DFT results

Crystal  Case  Method  Remark  Result
amorphous Ga-Zn oxide (Ga:Zn = 5:1)  Ga atom (neighbours O at 1.80, 1.84, 1.85 and 1.88 Å; nearest metal Ga at 3.09 Å; 4.49 Å from the defect) at an O vacancy holding one H (charge 0; as H on metal; the missing O was bonded to 3 Ga; nearest metals Ga at 1.7 Å, Ga at 1.9 Å, Ga at 2.1 Å, Ga at 3.4 Å and Ga at 3.5 Å)  HSE06 on r2SCAN geometries  not checked against measurements; a learned potential made the glass; it may ionize in a larger cell; this method's Ga and In couplings were 30 to 70% too small in two measured radicals; the isotropic part lacks core polarization; this form is never the stable one in HSE06  isotropic hyperfine coupling a_iso of gallium-69 195 MHz; ⁶⁹Ga hyperfine tensor principal component with the smallest absolute value 190 MHz; principal ⁶⁹Ga hyperfine coupling constant of intermediate magnitude 190 MHz; ⁶⁹Ga hyperfine tensor eigenvalue of greatest magnitude 206 MHz
amorphous oxide of In and Ga in the atomic ratio 1:2  Ga atom (neighbours O at 1.87, 1.90, 1.93, 1.98 and 2.02 Å; nearest metal Ga at 2.86 Å; 4.14 Å from the defect) at an O vacancy (charge +1; the missing O was bonded to 2 Ga; nearest metals Ga at 1.7 Å, Ga at 1.9 Å, Ga at 2.6 Å, In at 3.3 Å and In at 3.6 Å)  r2SCAN  not checked against measurements; a learned potential made the glass; this method's Ga and In couplings were 30 to 70% too small in two measured radicals; the isotropic part lacks core polarization; this form is never the stable one in HSE06  isotropic hyperfine coupling a_iso of gallium-69 37.6 MHz; ⁶⁹Ga hyperfine tensor principal component with the smallest absolute value 35.1 MHz; principal ⁶⁹Ga hyperfine coupling constant of intermediate magnitude 35.4 MHz; ⁶⁹Ga hyperfine tensor eigenvalue of greatest magnitude 42.4 MHz
a-Ga2O3  Ga atom (neighbours O at 1.86, 1.87, 1.91 and 1.92 Å; nearest metal Ga at 2.78 Å; 1.9 Å from the defect) at an O vacancy (charge +1; the missing O was bonded to 3 Ga; nearest metals Ga at 1.7 Å, Ga at 1.9 Å, Ga at 2.1 Å, Ga at 3.0 Å and Ga at 3.5 Å)  HSE06 on r2SCAN geometries  not checked against measurements; a learned potential made the glass; this method's Ga and In couplings were 30 to 70% too small in two measured radicals; the isotropic part lacks core polarization; this form is never the stable one in HSE06  isotropic hyperfine coupling a_iso of gallium-69 305 MHz; ⁶⁹Ga hyperfine tensor principal component with the smallest absolute value 285 MHz; principal ⁶⁹Ga hyperfine coupling constant of intermediate magnitude 288 MHz; ⁶⁹Ga hyperfine tensor eigenvalue of greatest magnitude 341 MHz
a-InGaZnO4 model prepared by cooling at 3 K/ps  Ga atom (neighbours O at 1.83, 1.84 and 1.88 Å; nearest metal Zn at 2.97 Å; 1.6 Å from the defect) with the most spin in its sphere at an O vacancy (charge +1; the missing O was bonded to 2 Ga and 1 Zn; nearest metals Ga at 1.6 Å, Zn at 1.7 Å, Ga at 2.1 Å, Zn at 3.6 Å and Zn at 3.6 Å)  HSE06 on r2SCAN geometries  not checked against measurements; a learned potential made the glass; this method's Ga and In couplings were 30 to 70% too small in two measured radicals; the isotropic part lacks core polarization; this form is never the stable one in HSE06  isotropic hyperfine coupling a_iso of gallium-69 1494 MHz; ⁶⁹Ga hyperfine tensor principal component with the smallest absolute value 1422 MHz; principal ⁶⁹Ga hyperfine coupling constant of intermediate magnitude 1425 MHz; ⁶⁹Ga hyperfine tensor eigenvalue of greatest magnitude 1635 MHz
amorphous oxide of Ga and Zn in the atomic ratio 1:5  Ga atom (neighbours O at 1.80, 1.83 and 1.89 Å; nearest metal Ga at 2.67 Å; 1.67 Å from the defect) with the most spin in its sphere at an O vacancy (charge +1; the missing O was bonded to 2 Ga and 1 Zn; nearest metals Ga at 1.4 Å, Ga at 1.7 Å, Zn at 2.6 Å, Zn at 3.1 Å and Zn at 3.2 Å)  LAK on r2SCAN geometries  not checked against measurements; a learned potential made the glass; the structure isn't a minimum in HSE06; the isotropic part lacks core polarization; this form is never the stable one in HSE06  isotropic hyperfine coupling a_iso of gallium-69 787 MHz; ⁶⁹Ga hyperfine tensor principal component with the smallest absolute value 719 MHz; principal ⁶⁹Ga hyperfine coupling constant of intermediate magnitude 720 MHz; ⁶⁹Ga hyperfine tensor eigenvalue of greatest magnitude 922 MHz
amorphous In-Ga-Zn oxide (In:Ga:Zn = 2:3:1)  Ga atom (neighbours O at 1.87, 1.89 and 1.91 Å; nearest metal Ga at 3.12 Å; 1.83 Å from the defect) with the most spin in its sphere at an O vacancy (charge +1; the missing O was bonded to 2 In and 2 Ga; nearest metals Ga at 1.8 Å, Ga at 2.1 Å, In at 2.2 Å, In at 2.5 Å and Zn at 3.3 Å)  HSE06 on r2SCAN geometries  not checked against measurements; a learned potential made the glass; this method's Ga and In couplings were 30 to 70% too small in two measured radicals; the isotropic part lacks core polarization; this form is never the stable one in HSE06  isotropic hyperfine coupling a_iso of gallium-69 2285 MHz; ⁶⁹Ga hyperfine tensor principal component with the smallest absolute value 2226 MHz; principal ⁶⁹Ga hyperfine coupling constant of intermediate magnitude 2230 MHz; ⁶⁹Ga hyperfine tensor eigenvalue of greatest magnitude 2399 MHz
amorphous oxide of In and Ga in the atomic ratio 1:1  Ga atom (neighbours O at 1.82, 1.83 and 1.90 Å; nearest metal Ga at 3.15 Å; 1.87 Å from the defect) with the most spin in its sphere at an O vacancy (charge +1; the missing O was bonded to 3 Ga; nearest metals Ga at 1.9 Å, Ga at 2.1 Å, Ga at 2.3 Å, Ga at 3.3 Å and In at 3.4 Å)  LAK on r2SCAN geometries  not checked against measurements; a learned potential made the glass; the structure isn't a minimum in HSE06; it may ionize in a larger cell; the isotropic part lacks core polarization; this form is never the stable one in HSE06  isotropic hyperfine coupling a_iso of gallium-69 1696 MHz; ⁶⁹Ga hyperfine tensor principal component with the smallest absolute value 1632 MHz; principal ⁶⁹Ga hyperfine coupling constant of intermediate magnitude 1635 MHz; ⁶⁹Ga hyperfine tensor eigenvalue of greatest magnitude 1822 MHz
a-In–Ga–Zn–O with cation ratio In:Ga:Zn = 1:2:1  Ga atom (neighbours O at 1.85, 1.86 and 1.92 Å; nearest metal Zn at 2.85 Å; 1.82 Å from the defect) with the most spin in its sphere at an O vacancy (charge +1; the missing O was bonded to 2 Ga and 1 Zn; nearest metals Zn at 1.8 Å, Ga at 1.8 Å, Ga at 2.9 Å, Ga at 3.2 Å and Ga at 3.2 Å)  LAK on r2SCAN geometries  not checked against measurements; a learned potential made the glass; the isotropic part lacks core polarization; this form is never the stable one in HSE06  isotropic hyperfine coupling a_iso of gallium-69 2254 MHz; ⁶⁹Ga hyperfine tensor principal component with the smallest absolute value 2173 MHz; principal ⁶⁹Ga hyperfine coupling constant of intermediate magnitude 2173 MHz; ⁶⁹Ga hyperfine tensor eigenvalue of greatest magnitude 2415 MHz
amorphous oxide of Ga and Zn in the atomic ratio 1:1  Ga atom (neighbours O at 1.86, 1.90 and 1.92 Å; nearest metal Zn at 2.92 Å; 1.91 Å from the defect) with the most spin in its sphere at an O vacancy (charge +1; the missing O was bonded to 1 Ga and 3 Zn; nearest metals Ga at 1.9 Å, Zn at 2.5 Å, Zn at 2.6 Å, Zn at 2.7 Å and Ga at 3.6 Å)  r2SCAN  not checked against measurements; a learned potential made the glass; this method's Ga and In couplings were 30 to 70% too small in two measured radicals; the isotropic part lacks core polarization; this form is never the stable one in HSE06  isotropic hyperfine coupling a_iso of gallium-69 3202 MHz; ⁶⁹Ga hyperfine tensor principal component with the smallest absolute value 3126 MHz; principal ⁶⁹Ga hyperfine coupling constant of intermediate magnitude 3128 MHz; ⁶⁹Ga hyperfine tensor eigenvalue of greatest magnitude 3351 MHz
amorphous oxide of Ga and Zn in the atomic ratio 2:1  Ga atom (neighbours O at 1.83, 1.85 and 1.89 Å; H at 2.00 Å; nearest metal Ga at 3.06 Å; 1.64 Å from the defect) at an O vacancy holding one H (charge 0; as H on metal; the missing O was bonded to 3 Ga; nearest metals Ga at 1.6 Å, Ga at 2.1 Å, Ga at 2.1 Å, Zn at 3.4 Å and Ga at 3.5 Å)  HSE06 on r2SCAN geometries  not checked against measurements; a learned potential made the glass; this method's Ga and In couplings were 30 to 70% too small in two measured radicals; the isotropic part lacks core polarization; this form is never the stable one in HSE06  isotropic hyperfine coupling a_iso of gallium-69 1081 MHz; ⁶⁹Ga hyperfine tensor principal component with the smallest absolute value 1037 MHz; principal ⁶⁹Ga hyperfine coupling constant of intermediate magnitude 1040 MHz; ⁶⁹Ga hyperfine tensor eigenvalue of greatest magnitude 1166 MHz
a-In–Ga–Zn–O with cation ratio In:Ga:Zn = 1:3:2  Ga atom (neighbours O at 1.78, 1.81 and 1.83 Å; nearest metal In at 2.95 Å; 3.72 Å from the defect) at an O vacancy holding one H (charge 0; as H on metal; the missing O was bonded to 1 In, 1 Ga and 1 Zn; nearest metals Zn at 1.9 Å, In at 2.2 Å, Ga at 2.9 Å, Zn at 3.3 Å and Zn at 3.7 Å)  HSE06 on r2SCAN geometries  not checked against measurements; a learned potential made the glass; this method's Ga and In couplings were 30 to 70% too small in two measured radicals; the isotropic part lacks core polarization; this form is never the stable one in HSE06  isotropic hyperfine coupling a_iso of gallium-69 526 MHz; ⁶⁹Ga hyperfine tensor principal component with the smallest absolute value 476 MHz; principal ⁶⁹Ga hyperfine coupling constant of intermediate magnitude 478 MHz; ⁶⁹Ga hyperfine tensor eigenvalue of greatest magnitude 625 MHz
amorphous oxide of In and Ga in the atomic ratio 1:5  Ga atom (neighbours O at 1.78, 1.81 and 1.81 Å; H at 1.88 Å; nearest metal In at 3.06 Å; 1.88 Å from the defect) at an O vacancy holding two H (charge +1; as H2; the missing O was bonded to 1 In and 2 Ga; nearest metals Ga at 1.9 Å, Ga at 2.2 Å, In at 2.4 Å, Ga at 3.3 Å and Ga at 3.6 Å)  r2SCAN  not checked against measurements; a learned potential made the glass; this method's Ga and In couplings were 30 to 70% too small in two measured radicals; the isotropic part lacks core polarization; this form is never the stable one in HSE06  isotropic hyperfine coupling a_iso of gallium-69 212 MHz; ⁶⁹Ga hyperfine tensor principal component with the smallest absolute value 187 MHz; principal ⁶⁹Ga hyperfine coupling constant of intermediate magnitude 193 MHz; ⁶⁹Ga hyperfine tensor eigenvalue of greatest magnitude 255 MHz
a-In–Ga–Zn–O with cation ratio In:Ga:Zn = 1:3:6  Ga atom (neighbours O at 1.83, 1.85 and 1.86 Å; nearest metal Zn at 2.88 Å; 1.85 Å from the defect) with the most spin in its sphere at an O vacancy (charge +1; the missing O was bonded to 1 In, 1 Ga and 2 Zn; nearest metals Ga at 1.9 Å, Zn at 2.0 Å, Zn at 2.3 Å, In at 2.8 Å and Ga at 3.5 Å)  LAK on r2SCAN geometries  not checked against measurements; a learned potential made the glass; the isotropic part lacks core polarization; this form is never the stable one in HSE06  isotropic hyperfine coupling a_iso of gallium-69 1008 MHz; ⁶⁹Ga hyperfine tensor principal component with the smallest absolute value 951 MHz; principal ⁶⁹Ga hyperfine coupling constant of intermediate magnitude 953 MHz; ⁶⁹Ga hyperfine tensor eigenvalue of greatest magnitude 1122 MHz
amorphous In-Ga-Zn oxide (In:Ga:Zn = 5:1:6)  metal with the most spin at an O vacancy (charge +1)  LAK on r2SCAN geometries  not checked against measurements; a learned potential made the glass; the isotropic part lacks core polarization; such forms are almost never the stable ones; most sites may ionize in a larger cell  isotropic ⁶⁹Ga hyperfine coupling (highest of 5 sites where that is Ga) 2428 MHz; scatter (1σ) of the isotropic ⁶⁹Ga hyperfine coupling (over 5 sites where that is Ga) 735 MHz
amorphous oxide of In and Ga in the atomic ratio 2:1  metal with the most spin at an O vacancy (charge +1)  HSE06 on r2SCAN geometries  not checked against measurements; a learned potential made the glass; this method's Ga and In couplings were 30 to 70% too small in two measured radicals; the isotropic part lacks core polarization; such forms are almost never the stable ones; most sites may ionize in a larger cell  isotropic ⁶⁹Ga hyperfine coupling (mean over 6 sites where that is Ga) 1759 MHz; isotropic ⁶⁹Ga hyperfine coupling (lowest of 6 sites where that is Ga) 1134 MHz; isotropic ⁶⁹Ga hyperfine coupling (highest of 6 sites where that is Ga) 2607 MHz; scatter (1σ) of the isotropic ⁶⁹Ga hyperfine coupling (over 6 sites where that is Ga) 584 MHz